DFT results

Se substituting for N in δ′-Ti2N (space group I41/amd) (1 in 10) was studied in HSE06, where its density of states within about 0.4 eV of the Fermi level equals 0.338 states/eV per atom. Within r²SCAN+rVV10, a Nb dopant on a Co site in Mn<sub>2</sub>CoAl (space group F-43m) (1 of 8 replaced) (remark: doubtful) is found to have a net spin moment of the cell of 60 μB and a largest spin moment on one atom of 3.620 μB. Within rev-vdW-DF2, a Cd dopant on a Zn site in cubic ZnO<sub>2</sub> (1 of 16 replaced) (remark: doubtful: it includes the strain energy of another functional's geometry) is found to have a substitution energy of 0.99 eV. A (110)-oriented surface of ScCuSSe (space group C2/m) (10.7 Å thin film) was studied in HSEsol, where its computed band gap equals 2.19 eV. A neutral O interstitial in SnGe4SSe4 (space group Cm) (30-atom cell) was studied in SOGGA, where its computed widest gap near the Fermi level equals 0.254 eV and its computed gap between filled and empty levels equals 0.000 eV. AlB2P3 (space group Pmm2) was studied in GW (G₀W₀@HSE06), where its computed widest gap near the Fermi level equals 1.372 eV and its computed gap between filled and empty levels equals 1.372 eV. In substituting for Y (site 1 of 2) in Y6SiS5 (space group C2/m) (1 in 18) was studied in HSE06 (remark: doubtful: it includes the strain energy of another functional's geometry), where its substitution energy equals 3.42 eV. Within SevenNet-0 (machine-learned potential), Hf<sub>3</sub>Fe<sub>2</sub>Cu (space group P4/mmm) is found to have a shear modulus (Hill average) of 13.58 GPa, a Young's modulus (Hill average) of 39.49 GPa, an elastic constant C11 of 185.1 GPa, an elastic constant C12 of 129.5 GPa, an elastic constant C13 of 123.9 GPa and an elastic constant C33 of 167.1 GPa.